{"formula": "AlAgO₂", "sg": "Pna2₁, orthorhombic", "case": "substitutional In impurity at the Al site, sublattice concentration 1/8", "xc": "revTPSS", "remark": "doubtful: it includes the strain energy of another functional's geometry", "substitution energy [eV]": 4.74}
{"formula": "Zr₈C₃N₂", "sg": "C2/m, monoclinic", "case": "substitutional P impurity at the C site (site 2 of 2), sublattice concentration 1/6", "xc": "MACE-MPA-0 (machine-learned potential)", "substitution energy [eV]": 0.38}
{"formula": "Ga₄Au₇Y₃", "sg": "P-1, triclinic", "case": "substitutional Si impurity at the Ga site (5-fold site), sublattice concentration 1/8", "xc": "PBEsol", "substitution energy [eV]": -0.04}
{"formula": "ordered Cd₀.₂Zn₀.₈O", "sg": "I-4m2, tetragonal", "case": "substitutional Ga impurity at the Zn site (site 1 of 2), sublattice concentration 1/20", "xc": "PBEsol", "substitution energy [eV]": -1.01}
{"formula": "Al₂Pt₃La", "sg": "P6/mmm, hexagonal", "case": "substitutional Sn impurity at the Al site, sublattice concentration 1/12", "xc": "HSE06", "substitution energy [eV]": 1.40}
{"formula": "MnCo2Al", "sg": "Fm-3m", "case": "V substituting for Mn, 1 in 8", "xc": "r²SCAN", "remark": "doubtful", "substitution energy [eV]": -0.79}
{"formula": "PdK₂F₃Cl", "sg": "Amm2, orthorhombic", "case": "substitutional Cu impurity at the Pd site, sublattice concentration 1/4", "xc": "PET-OMat-S+D3(BJ) (machine-learned potential)", "substitution energy [eV]": -0.44}
{"formula": "Ga₂AlLi₃O₆", "sg": "C2/m, monoclinic", "case": "substitutional Pb impurity at the Li site (site 2 of 2), sublattice concentration 1/12", "xc": "HSE06", "remark": "doubtful: it includes the strain energy of another functional's geometry", "substitution energy [eV]": 8.83}
{"formula": "SnMg₂SiAs₄", "sg": "I-4, tetragonal", "case": "substitutional Ca impurity at the Mg site (site 2 of 2), sublattice concentration 1/10", "xc": "HSE06", "substitution energy [eV]": -0.45}
{"formula": "SrCa11", "sg": "P4/mmm", "case": "Y substituting for Ca (site 3 of 5), 1 in 22", "xc": "PET-OMAD-S (machine-learned potential)", "substitution energy [eV]": 0.44}
{"formula": "MoTaN", "sg": "P4/nmm, tetragonal", "case": "substitutional Mn impurity at the Mo site, sublattice concentration 1/8", "xc": "PBEsol", "substitution energy [eV]": 0.22}
{"formula": "IrCaO₃", "sg": "P6₃22, hexagonal", "case": "substitutional Ga impurity at the Ir site, sublattice concentration 1/6", "xc": "PET-OMAD-S (machine-learned potential)", "substitution energy [eV]": -2.41}